We ran r²SCAN+rVV10//rev-vdW-DF2 on *CH3CH2CH2CH2 → *CH3CH2CH2CH + *H on theta-CuAl2(001) (Al-terminated) (remark: the same calculation in rev-vdW-DF2 missed its lab check) and found that its energy barrier for the surface reaction from the adsorbed initial state is 1.42 eV.

We ran r²SCAN+rVV10//rev-vdW-DF2 on the reaction Ti(N(CH3)2)3(Cp)* → Ti(N(CH3)2)2(Cp)* + N(CH3)2* on Si-terminated C54-TiSi2(111) (remark: the same calculation in rev-vdW-DF2 missed its lab check) and found that its energy barrier for the surface reaction from the adsorbed initial state is 0.80 eV and its transition-state energy relative to the gas-phase reactant is -0.55 eV.

We ran RPBE//rev-vdW-DF2 on the reaction CH3CCHCCH2(a) → CH2CCHCCH2(a) + H(a) on PtSi(011), Si termination, b < a < c axis convention and found that its energy barrier for the surface reaction from the adsorbed initial state is 1.73 eV.

When Ir(CH3CH(CH2)CH3)(CO)3* → Ir(CO)3* + CH3CH(CH2)CH3* on the Al/Ir-terminated IrAl(110) surface is calculated with RPBE//rev-vdW-DF2 (remark: a lower path, on which other bonds change too, may exist), the energy barrier for the surface reaction from the adsorbed initial state is 1.38 eV.

When the reaction CH3C(CH)NH2* → CH3C(CH)NH* + H* on Al/Ni-terminated NiAl(110) is calculated with RPBE//rev-vdW-DF2, the energy barrier for the surface reaction from the adsorbed initial state is 0.42 eV.

When bond scission in SiF2N(CH3)2* yielding SiFN(CH3)2* + F* on hexagonal MoSi2(10-11) terminated by Si atoms is calculated with r²SCAN+rVV10//rev-vdW-DF2 (remark: the same calculation in rev-vdW-DF2 missed its lab check; the surface itself rearranges; the barrier may be too low, as DFT didn't follow the whole path), the energy barrier for the surface reaction from the adsorbed initial state is 0.83 eV.

When SiFI3* → SiI3* + F* on Ni/Si-terminated NiSi(111) is calculated with rev-vdW-DF2 (remark: this method missed its lab check; the path may rise further; only an estimate, as no saddle converged; further bonds break past the saddle), the energy barrier for the surface reaction from the adsorbed initial state is 0.29 eV and the transition-state energy relative to the gas-phase reactant is -0.43 eV.

We ran optB88-vdW//rev-vdW-DF2 on the reaction Al(acac)(CH3)* → Al(acac)* + CH3* on Al/Sc-terminated Al3Sc(111) (acac: acetylacetonate) (remark: the same calculation in rev-vdW-DF2 missed its lab check) and found that its energy barrier for the surface reaction from the adsorbed initial state is 1.21 eV.

When CH3I* → CH3* + I* on Co/Si-terminated CoSi(100) is calculated with optB88-vdW//rev-vdW-DF2 (remark: the same calculation in rev-vdW-DF2 missed its lab check), the energy barrier for the surface reaction from the adsorbed initial state is 0.51 eV and the transition-state energy relative to the gas-phase reactant is -0.54 eV.

We ran r²SCAN+rVV10//rev-vdW-DF2 on the reaction Zn(C2H5)F* → Zn(C2H5)* + F* on Rh(111) (remark: the same calculation in rev-vdW-DF2 missed its lab check; the slab's lower magnetic state isn't used) and found that its energy barrier for the surface reaction from the adsorbed initial state is 0.27 eV and its transition-state energy relative to the gas-phase reactant is -1.46 eV.

When the reaction CH3OH(a) → CH3O(a) + H(a) on IrSi(011), Si termination, b < a < c axis convention is calculated with r²SCAN+rVV10//rev-vdW-DF2 (remark: the same calculation in rev-vdW-DF2 missed its lab check), the energy barrier for the surface reaction from the adsorbed initial state is 0.19 eV and the transition-state energy relative to the gas-phase reactant is -1.00 eV.

We ran r²SCAN+rVV10//rev-vdW-DF2 on the surface reaction CH3CH2CH2CH2_ads → CH3CH2CHCH2_ads + H_ads on single-crystal Ru(10-11) (remark: the same calculation in rev-vdW-DF2 missed its lab check) and found that its energy barrier for the surface reaction from the adsorbed initial state is 0.19 eV.

When Mo(NH3)I* dissociation to Mo(NH3)* and I* on the Mo/N termination of β-Mo2N(001) is calculated with rev-vdW-DF2 (remark: this method missed its lab check), the energy barrier for the surface reaction from the adsorbed initial state is 0.03 eV.

When loss of one I atom from adsorbed SiF2I to the surface, forming SiF2* and I*, on Si-terminated WSi2(112) in the tetragonal phase is calculated with rev-vdW-DF2 (remark: this method missed its lab check; the saddle has no imaginary mode on a rigid slab; the surface itself rearranges), the energy barrier for the surface reaction from the adsorbed initial state is 0.06 eV.

We ran RPBE//rev-vdW-DF2 on the reaction CH3CH(CH3)CH3* → CH3CH(CH2)CH3* + H* on Al/Rh-terminated RhAl(110) (remark: the reactant is unbound in this method, so this means little) and found that its energy barrier for the surface reaction from the adsorbed initial state is 1.06 eV.

When the surface reaction Mo(CH2CHCH2)3(CH2CHCH)_ads → Mo(CH2CHCH2)3_ads + CH2CHCH_ads over Mo(110) is calculated with RPBE//rev-vdW-DF2 (remark: the barrier may be far too high, as the path may not begin at the reactant's lowest pose; only an estimate, as no saddle converged), the energy barrier for the surface reaction from the adsorbed initial state is 1.12 eV.

When the surface step AlH2(N(CH3)2)* → AlH2* + N(CH3)2* on the Al/Co-terminated CoAl(110) surface is calculated with r²SCAN+rVV10//rev-vdW-DF2 (remark: the same calculation in rev-vdW-DF2 missed its lab check; the slab's lower magnetic state isn't used), the energy barrier for the surface reaction from the adsorbed initial state is 1.05 eV and the transition-state energy relative to the gas-phase reactant is -3.04 eV.

We ran r²SCAN+rVV10//rev-vdW-DF2 on the reaction SiH2CH2CHCH2* → SiHCH2CHCH2* + H* on Si-terminated CoSi2(111) (remark: the same calculation in rev-vdW-DF2 missed its lab check) and found that its energy barrier for the surface reaction from the adsorbed initial state is 0.31 eV.

When the reaction Ni(CH3CH(CH3)NC(CH3)NC(CH3)CH3)(iPr-amd)* → Ni(iPr-amd)* + CH3CH(CH3)NC(CH3)NC(CH3)CH3* on Ni-terminated δ-Ni2Si(100) (axes b < a < c) (iPr-amd: N,N'-diisopropylacetamidinate) is calculated with rev-vdW-DF2 (remark: this method missed its lab check), the energy barrier for the surface reaction from the adsorbed initial state is 0.17 eV.

When the formation of TaCl4* and an adsorbed nitrogen atom from TaNCl4* on nitrogen-terminated ε-TaN(10-11) is calculated with rev-vdW-DF2 (remark: this method missed its lab check; the barrier may be far too high, as the path may not begin at the reactant's lowest pose; only an estimate, as no saddle converged), the energy barrier for the surface reaction from the adsorbed initial state is 0.50 eV.

When the reaction RhCp(CO)* → Rh(Cp)* + CO* on Si-terminated MnP-type RhSi(011) (axes b < a < c) is calculated with RPBE//rev-vdW-DF2 (remark: the top lies below the separated reactants or products), the energy barrier for the surface reaction from the adsorbed initial state is -0.01 eV.

When the reaction C2H5* → C2H4* + H* on Si-terminated ZrSi2(021) (axes c < a < b) is calculated with r²SCAN+rVV10//rev-vdW-DF2 (remark: the same calculation in rev-vdW-DF2 missed its lab check), the energy barrier for the surface reaction from the adsorbed initial state is 1.69 eV.

We ran optB88-vdW//rev-vdW-DF2 on H atom transfer from adsorbed AlH(CH3)2F to the Al-terminated RuAl(100) surface, leaving Al(CH3)2F* (remark: the same calculation in rev-vdW-DF2 missed its lab check; only an estimate, as no saddle converged) and found that its energy barrier for the surface reaction from the adsorbed initial state is 0.68 eV.

When the reaction CH2C(CH2)NH2* → CH2C(CH2)NH* + H* on Cu(111) is calculated with r²SCAN+rVV10//rev-vdW-DF2 (remark: the same calculation in rev-vdW-DF2 missed its lab check), the energy barrier for the surface reaction from the adsorbed initial state is 1.47 eV.

We ran optB88-vdW//rev-vdW-DF2 on dissociation of surface-bound cyclo[CCHCHCHCH] into cyclo[CCCHCHCH]* and H* on NbSi2(10-12) terminated by Si (remark: the same calculation in rev-vdW-DF2 missed its lab check; the surface itself rearranges) and found that its energy barrier for the surface reaction from the adsorbed initial state is 1.08 eV.

We ran RPBE//rev-vdW-DF2 on CH3N* dissociation to CH3* + N* on the (110) face of the γ phase of TiAl, Al-terminated and found that its energy barrier for the surface reaction from the adsorbed initial state is 1.06 eV.

When the surface reaction SiH2CH3_ads → CH3_ads + SiH2_ads over W(110) is calculated with r²SCAN+rVV10//rev-vdW-DF2 (remark: the same calculation in rev-vdW-DF2 missed its lab check), the energy barrier for the surface reaction from the adsorbed initial state is 1.12 eV.

We ran optB88-vdW//rev-vdW-DF2 on H atom transfer from adsorbed SiH2 to the Si-terminated TaSi2(10-12) surface, leaving SiH* (remark: the same calculation in rev-vdW-DF2 missed its lab check) and found that its energy barrier for the surface reaction from the adsorbed initial state is 0.04 eV.

When I atom transfer from adsorbed Al(C2H5)I2 to the Al-terminated Al3Ti(110) surface, leaving Al(C2H5)I* is calculated with RPBE//rev-vdW-DF2 (remark: the top lies below the separated reactants or products), the energy barrier for the surface reaction from the adsorbed initial state is -0.01 eV and the transition-state energy relative to the gas-phase reactant is -0.98 eV.

When the reaction Ir(MeCp)(chd)* → Ir(cyclo[CH2CHCHCHCHCH])(MeCp)* + H* on Ir(111) precovered with 5.6 NH per nm² (1.61 nm² cell, chd: 1,3-cyclohexadiene) is calculated with RPBE//rev-vdW-DF2 (remark: the layer has a lower arrangement that the search missed; the search may have missed a lower arrangement of the layer; the reactant is unbound in this method, so this means little), the energy barrier for the surface reaction from the adsorbed initial state is 1.63 eV.

When the reaction SiC* → C* + Si* on Al-terminated Al3Ta(110) is calculated with rev-vdW-DF2 (remark: this method missed its lab check), the energy barrier for the surface reaction from the adsorbed initial state is 1.29 eV.

We ran RPBE//rev-vdW-DF2 on H atom transfer from adsorbed CH4 to the Si-terminated Mo3Si(110) surface, leaving CH3* (remark: the barrier may be too low, as DFT didn't follow the whole path) and found that its energy barrier for the surface reaction from the adsorbed initial state is 1.31 eV and its transition-state energy relative to the gas-phase reactant is 1.39 eV.